RuAl/Hf0.5Zr0.5O2/RuAl capacitor (polar Pca2_1 (001) film, (110) electrodes, short-circuited), 8 cation planes thick, ordered alloy, CsCl-type RuAl strained to fit the film, abrupt single-domain model, polarization counted from cubic fluorite, with 1/2 O added and 1/2 H added for each outermost cation at its top interface, polarized away from the top interface, at the interface that the polarization points toward by r²SCAN+rVV10 (remark: not checked against measurements; the film reconstructed here) -> areal density of contacts from the film's Zr to the electrode's Al 6.3 per nm², shortest length of contacts from the film's Zr to the electrode's Al 2.79 Å, mean length of contacts from the film's Zr to the electrode's Al 3.04 Å, areal density of contacts from the film's Hf to the electrode's Al 6.3 per nm², shortest length of contacts from the film's Hf to the electrode's Al 2.82 Å, mean length of contacts from the film's Hf to the electrode's Al 3.18 Å